{"formula": "Hf0.5Zr0.5O2:Sr (6.25 cat%) in the monoclinic P21/c phase with compensating V_O on 3.12% of sites", "case": "+2% biaxial strain relative to the polar phase's (001) plane, lowest-energy orientation for this phase, one Hf15Zr15Sr2O62 SQS cell", "xc": "GGA-PBEsol", "remark": "not checked against measurements", "relative energy (polar Pca2_1 film = 0) [meV per formula unit]": -53.3}
{"formula": "non-crystalline In-Zn oxide of metal composition In:Zn = 2:1", "case": "O atom (bonded to 1 In and 3 Zn; 2.87 Å from the defect) at interstitial H (charge -1; as a hydroxyl; nearest metals Zn at 2.5 Å, Zn at 2.6 Å, Zn at 2.6 Å, In at 2.7 Å and In at 2.8 Å)", "xc": "LAK on r2SCAN geometries", "remark": "such values missed their lab check; a learned potential made the glass; it may ionize in a larger cell; metals trap two of the electrons, and in HSE06 such forms are almost never as stable as charge +1", "nuclear quadrupole coupling constant C_Q of ¹⁷O [MHz]": -2.12}
{"formula": "AlI3 adsorbate on Al-terminated Al3Ti(110) bearing 15.0 F atoms nm⁻²", "case": "supercell area of 1.4 nm²", "xc": "RPBE//rev-vdW-DF2", "remark": "the same calculation in rev-vdW-DF2 missed its lab check on clean surfaces; the surface itself rearranges; it may split as it lands; an adsorbed state may be short-lived; the layer has a lower arrangement that the search missed; may include a further rebuilding of the surface; it binds differently on the clean surface", "weakening of adsorption relative to the clean surface (positive if weaker) [eV]": 0.79}
{"formula": "ferroelectric orthorhombic HfO2", "case": "pair made of a La substitutional on Hf and a Mg substitutional on Hf, lowest-energy configuration for each charge state", "xc": "DD-r2SCAN", "remark": "its two charges lie on unlike sites or axes; not checked against measurements", "transition level ε(-/0) measured from the VBM [eV]": 1.37, "pressure derivative of the (0/-1) level position above the valence-band maximum [meV/GPa]": -8, "pressure coefficient of the (0/-1) transition level relative to the conduction band, as depth below the CBM [meV/GPa]": 19}
{"formula": "monoclinic ZrO2", "case": "pair made of a C substitutional on O and a Mg substitutional on Zr, charge +1, spin 1/2, on the O site with 3 Zr at a mean 2.09 Å, about C1 symmetry, nucleus: Zr with 7 O at 2.05 to 2.30 Å, 3.0 Å from the atom with the most spin", "xc": "HSE", "remark": "this charge is never the stable one; the isotropic part is numerically unsure by about 3 MHz; the isotropic part lacks core polarization", "isotropic hyperfine parameter a for zirconium-91 [MHz]": -25.9}
{"formula": "4H-SiC", "case": "pair made of an As substitutional on Si and a B substitutional on C, 4H polytype, charge +1, spin 1/2, on the quasi-cubic site of C and the quasi-cubic site of Si, about C1 symmetry, nucleus: B with 3 Si at 1.93 to 2.00 Å and 1 As at 1.94 Å, part of the defect and with the most spin", "xc": "PBEsol on HSE06 geometries", "remark": "probably depends on the cell's size", "isotropic ¹¹B hyperfine coupling constant [MHz]": 7.11, "¹¹B anisotropic hyperfine constant b (A∥ = a + 2b) [MHz]": 13.7, "¹¹B nuclear quadrupole coupling eQV_zz/h [MHz]": -1.22, "spin density integrated over the atom's Voronoi cell [electrons]": 0.192}
{"formula": "bare θ-TaN(0001), ending in Ta", "case": "O atom (in C6MoO6; bonded to C, and to 2 Ta of the surface; one of 2 alike) of reacted Mo(CO)6 (split into C5MoO5 (on Ta) and CO (on Ta)), coverage 1.12 per nm²", "xc": "RPBE ΔSCF on r2SCAN+rVV10 geometries", "remark": "not checked against measurements; the surface is metastable, as it has a lower form; other products may be lower", "core-level shift (CLS) of O 1s, after addition of the surface's pre-adsorption work function, with respect to O bound to C in the free hexacarbonylmolybdenum(0) molecule [eV]": -2.87}
{"formula": "the reaction (CH3)2NNH2* → CH3N(CH2)NH2* + H* on Ir(111) precovered with 1.9 hfac per nm²", "case": "1.61 nm² cell, hfac: hexafluoroacetylacetonate", "xc": "optB88-vdW//rev-vdW-DF2", "remark": "the same calculation in rev-vdW-DF2 missed its lab check on clean surfaces' barriers; any barrier to entering the layer is left out", "transition-state energy referenced to the vapor-phase reactant [eV]": -1.39}
{"formula": "alpha-Al2O3", "sg": "R-3c", "case": "Te on O's site, net spin 1 μB at charge +3 and 0 μB at charge +2, in a metastable form at charge +2", "xc": "r²SCAN", "remark": "one charge is never the lowest (negative U); such energies were too low in their lab check", "vertical PL energy, conduction band electron captured by the defect at q = +3 [eV]": 2.85, "vertical optical ionization energy, electron to the conduction band, initial charge state +2 [eV]": 5.78, "E_em for hole capture at q = +2 (vertical, if radiative) [eV]": 1.37, "Franck-Condon photoionization energy for hole release from charge +3 [eV]": 4.30}
{"formula": "H loss from Co(CH2CHCH2)(CO)3* to give Co(CH2CHCH)(CO)3* and H* on the Si-terminated (111) facet of CoSi2 already carrying 6.1 Co adatoms per nm²", "case": "supercell area of 1.49 nm²", "xc": "harmonic transition-state theory on rev-vdW-DF2", "remark": "this method missed its lab check on clean surfaces' barriers; may be too fast, as any rise to the separated fragments isn't counted; further bonds break past the saddle", "log10 of the probability of reaction per surface impingement from the gas at 300 °C": 0.0}
{"formula": "a-InGaZnO4 (cooling rate 3 K/ps)", "case": "O atom (bonded to 1 In and 3 Zn; 3.34 Å from the defect) at an O vacancy with one H 4.4 Å away (charge +1; as H on metal; the missing O was bonded to 2 Ga and 1 Zn; the metals nearest to the vacant site are Ga at 1.8 Å, Ga at 2.0 Å, Zn at 2.7 Å, Zn at 2.9 Å and Zn at 3.2 Å)", "xc": "HSE06 on r2SCAN geometries", "remark": "such values missed their lab check; a learned potential made the glass", "nuclear quadrupole coupling constant C_Q of ¹⁷O [MHz]": 0.89}
{"formula": "non-crystalline In-Ga oxide of metal composition In:Ga = 1:1", "case": "Ga atom (bonded to 4 O; 3.97 Å from the defect) at an O vacancy (charge +2; the missing O was bonded to 2 In and 1 Ga; nearest metals In at 1.9 Å, In at 2.3 Å, Ga at 2.6 Å, Ga at 3.1 Å and In at 3.2 Å)", "xc": "LAK on r2SCAN geometries", "remark": "such values missed their lab check; a learned potential made the glass", "quadrupole interaction constant C_Q of the ⁷¹Ga nucleus [MHz]": 21.6}
{"formula": "the reaction AlCl2* → AlCl* + Cl* on Al-terminated NiAl(100)", "xc": "harmonic transition-state theory on RPBE//rev-vdW-DF2", "lg(k_fwd/s⁻¹) at 200 °C": 11.6, "lg(k_fwd/s⁻¹) at 300 °C": 11.8, "lg(k_fwd/s⁻¹) at 400 °C": 12.0, "log10 of the site-normalized backward rate constant in s⁻¹ at unit coverages, 300 °C": 6.0}
{"formula": "SiH2SiH2 adsorbate on Si-terminated Mo3Si(110) bearing 17.7 F atoms nm⁻²", "case": "supercell area of 1.35 nm²", "xc": "rev-vdW-DF2", "remark": "the surface itself rearranges; only a state on top of the layer, and a chemisorbed one may have been missed", "change in surface work function after adsorption [eV]": -0.89, "ω_max of the adsorbate (harmonic) [cm-1]": 2231}
{"formula": "non-crystalline In-Ga oxide of metal composition In:Ga = 2:1", "case": "mean spectrum of 8 random O atoms, quenched structure 4, no defects, broadening of 1 eV, energy axis shifted so the ZnO peak matches experiment", "xc": "r2SCAN with a full core hole", "remark": "not checked against measurements; a learned potential made the glass", "O K-edge XANES peak height (absolute cross section, peak 1 of 2) [Mb]": 0.99, "σ_peak (O K-edge, 2nd of 2 peaks) [Mb]": 0.86}
{"formula": "displacement of 2 H2O from [Hf(OH)2(H2O)6]²⁺(aq) by C7H6O3(aq) to form [Hf(C7H4O3)(H2O)6]²⁺(aq)", "case": "ligand, in any protonation state: salicylate", "xc": "r2SCAN-D4/SMD//B3LYP-D4 with no outer waters", "remark": "not checked against measurements, and ωB97M-V/SMD's mean absolute error on binding constants is 9.3 log units", "log K at 25 °C": 3.9}